Crystal & Symmetry & System & Method & Remark & Result \\
\hline
VPt14Ni & P4/mmm & neutral H interstitial, 32-atom cell, from the pure elements & r²SCAN & - & formation energy 0.55 eV \\
Ge4 Hf1 La2 Pt3 & P-4m2 & Al at the Pt position (4-fold site), 16.7% Al & r2SCAN+SOC & - & electronic DOS in a window of about ±0.4 eV centered on the Fermi energy 0.408 states/eV per atom \\
Ca1 O4 Ti2 & Cmcm & Mg at the Ca position, 1 in 6 & r²SCAN & - & substitution energy E_sub 1.48 eV \\
Al1 La2 Si1 & P2₁/m & - & PET-MAD-S 1.6 (machine-learned potential) & - & B_0 50 GPa \\
Ba1 P1 Pd1 & - & slab cut parallel to the (11-20) plane, about 8 Å thick (on the ordered crystal's own axes), with Sr for the outermost Ba & GGA-PBEsol & - & electronic DOS in a window of about ±0.2 eV centered on the Fermi energy 0.758 states/eV per atom \\
As1 K1 Li2 & Pmmn & Mn at the Li position, 1 in 32 & GGA-PBEsol & doubtful: the moment doesn't fit the electron count, so bands are partly filled on this k-mesh & M_tot per cell 4.25 Bohr magnetons; highest spin moment of any atom 3.687 Bohr magnetons \\
Cu3 In1 O6 Sc2 & C2/m & - & r²SCAN & - & electron effective mass m* 0.75 m0 \\
Ag1 Ga4 Zn7 & P-3m1 & neutral Ag on the Zn site (site 2 of 4), 48-atom cell & HSE & - & electronic DOS in a window of about ±0.4 eV centered on the Fermi energy 0.284 states/eV per atom \\
Ba4 Bi1 P1 & P4/mmm & neutral Bi on the Ba site, 24-atom cell & HISS & - & electronic DOS in a window of about ±0.4 eV centered on the Fermi energy 0.408 states/eV per atom \\
Ba2Ga3Si & P-6m2 & neutral Ba interstitial, 24-atom cell, from the pure elements & PBEsol+D3 & doubtful: it includes the strain energy of another functional's geometry & formation energy 1.58 eV \\
Ba1 O6 Pt1 Ru1 (11-20) & P312 & 10.5 Å film & GGA-PBEsol & - & ionization energy 5.48 eV \\
Rh2Ni3 & R-3m & (10-11) surface, 6.7 Å film & SevenNet-l3i5 (machine-learned potential) & - & surface energy per unit area 2.27 J/m² \\